SnAsSe2 [P21/m], on the lattice of SnSbSe2; PBEsol; density of states within about 0.2 eV of the Fermi level: 0.242 states/eV per atom
manganese monotelluride [P4/nmm], on the lattice of CoTe; r²SCAN+rVV10; density of states within about 0.2 eV of the Fermi level: 1.079 states/eV per atom; mean Fermi velocity: 2.988 10⁵ m/s; spin polarisation near the Fermi level: -42.03 %; largest spin moment on one atom: 3.108 μB [measured: unstrained MnTe (NiAs type, P63/mmc): ordered moment 5 μB (for Mn)]
BaAuZn [Cmcm]; AM05; density of states within about 0.4 eV of the Fermi level: 0.547 states/eV per atom
KFeO3 [Pm-3m]; PET-OMat-S (machine-learned potential); bulk modulus: 89 GPa
LaAu2CuGa2 [P-3m1], on the lattice of LaAu2AgGa2; r2SCAN (remark: doubtful: this method may have relaxed the cell to another structure than the given one); density of states within about 0.2 eV of the Fermi level: 0.485 states/eV per atom
KMgCuO<sub>2</sub> [P2/c]; PBEsol; density: 3.323 g/cm³; mean distance to the nearest neighbour: 2.040 Å; lattice constant a: 5.945 Å; lattice constant b: 4.861 Å; lattice constant c: 5.605 Å; β of the conventional cell: 101.3 °
MnNi5Fe2 [I4/mmm]; PET-OMat-S (machine-learned potential); lowest optical phonon at the zone centre (negative if imaginary): 147.6 cm⁻¹
PdIr2Si2 [P-3m1]; HSE06; volume: 14.3 Å³/atom
AuAgBr<sub>5</sub> [C2/m], -0.8% biaxial strain in the (100) plane; r²SCAN+D3(BJ); volume: 31.5 Å³/atom
Ag2CaI4 [C2/m]; HSE06; calculated smallest direct gap: 3.330 eV
BaRhAsO<sub>6</sub> [P-31c]; MACE-MPA-0 (machine-learned potential); shear modulus (Hill average): 37.84 GPa; Young's modulus (Hill average): 100.8 GPa; elastic constant C11: 186.8 GPa; elastic constant C12: 94.09 GPa; elastic constant C13: 51.94 GPa; elastic constant C33: 145.7 GPa
Ca2Co3Au [R-3m]; MACE-MPA-0 (machine-learned potential); lowest optical phonon at the zone centre (negative if imaginary): 55.40 cm⁻¹
La4Al3Ga [C2/m]; r²SCAN+SOC; calculated band gap: 0.00 eV
PbCdSTe [R3m], +3% biaxial strain in the (0001) plane, other dimensions held; PBEsol; energy relative to the unstrained cell: 18.02 meV/atom; mean in-plane stress, positive in tension: 3.502 GPa
H<sub>4</sub>NiO<sub>2</sub>I<sub>2</sub> [Pmna], at 2.5 GPa; rev-vdW-DF2; largest spin moment on one atom: 1.352 μB
LiNb<sub>13</sub>O<sub>33</sub> [C2/m], +0.75% shear strain between [100] and [010]; HISS (remark: doubtful: the cells may differ in a second way, such as a distortion that only some of them made, so their differences needn't come from the stated change); calculated band gap: 3.98 eV